{"compound": "methylated amorphous SiO2 (a model of SiOCH), with 2.8 Si-CH3 and 1.4 OH per nm²", "system": "inhibitor layer of (dimethylamino)dimethyl(octyl)silane (bound by SiMe2(nOct)(NMe2) + H* → SiC10H23* + C2H7N), 1.45 nm² cell", "method": "r²SCAN+rVV10", "remark": "this method missed its lab check on layers' densities and losses; one more molecule would fit; one patch of a glass that a learned potential made; the slab may have a lower form", "saturation coverage θ_sat (filled until no sites remain or further molecules gain over 0.6 eV less than the first) [molecules per nm²]": 0.7}
{"compound": "amorphous Al2O3 with 7.2 OH/nm²", "system": "inhibitor layer of (dimethylamino)trimethylsilane (bound by SiMe3(NMe2) + H* → SiC3H9* + C2H7N), simulation cell cross-section 1.11 nm²", "method": "ωB97M-V//r²SCAN+rVV10", "remark": "r2SCAN+rVV10 missed its lab check on layers' densities and losses; one patch of a glass that a learned potential made; the slab has a lower form", "saturation coverage θ_sat (filled until no sites remain or further molecules gain over 0.5 eV less than the first) [molecules per nm²]": 2.7}
{"compound": "clean (110) surface of molybdenum", "system": "inhibitor layer of aniline (bound by aniline → C6H6N* + ½ H2), simulation cell cross-section 1.54 nm²", "method": "r²SCAN+rVV10", "remark": "this method missed its lab check on layers' densities and losses", "saturation coverage θ_sat (filled until no sites remain or further molecules gain over 2.0 eV less than the first) [molecules per nm²]": 2.6}
{"compound": "clean (0001) surface of ruthenium", "system": "inhibitor layer of methoxytrimethylsilane (bound by SiMe3(OMe) → SiC4H11O* + ½ H2), simulation cell cross-section 1.57 nm²", "method": "r²SCAN+rVV10", "remark": "this method missed its lab check on layers' densities and losses; a molecule has in effect broken", "saturation coverage θ_sat (filled until no sites remain or further molecules gain over 0.9 eV less than the first) [molecules per nm²]": 2.5}